Simulation summary

1. bare Ge(111), with adatoms and rest atoms (2×2), etch step COF2(g) → COF (on 1 Ge) + F (on 1 Ge) (COF2 breaking its C-F bond), 1.66 nm² cell: RPBE//r2SCAN+rVV10 (remark: not checked against measurements) energy of adsorption before reaction (negative = favourable) 0.09 eV, reaction energy from separated reactants to product -1.02 eV
2. rearranged form of fluorinated β-Ga2O3(010), with terminal F and bridging F, recoil ejection of O from the surface, kick 25° from the outward normal at a random open azimuth to the O atom, which has 3 O-Ga bonds to the surface and lies 1.75 Å below the highest atom, 1.37 nm² cell at 0 K: RPBE on r2SCAN geometries (remark: not checked against measurements) neutral O removal energy at frozen geometry 7.02 eV